Calculated properties

Compound & Symmetry & Case & Functional & Result \\
\hline
W2CoIrSi2 & R-3m & - & HSE03 & calculated E_gap 0.00 eV \\
PbFI & - & two-dimensional structure, +2% uniaxial strain in its plane, at right angles to a shortest lattice vector & rMS-RPBEl & CBM depth below vacuum 3.90 eV \\
CdCrSi4O10 & #130 & - & PBEsol & lowest optical-branch frequency at the BZ center (negative for an imaginary mode) 13.79 cm⁻¹ \\
SiI3F & #62 & at 4.5 GPa & HSE06+D3(BJ) & calculated E_gap 3.73 eV \\